Simulation summary

DFT (r2SCAN) gives Ta2P5 [Pnma] a colour CIELAB (L*) of 73, a colour CIELAB (a*) of 1, a colour CIELAB (b*) of 0.00 and a colour CIELAB (C*) of 1. DFT (r2SCAN) predicts that NbNiAuAl [P4mm, tetragonal] has a colour CIELAB (L*) of 76, a colour CIELAB (a*) of -1, a colour CIELAB (b*) of 5 and a colour CIELAB (C*) of 5.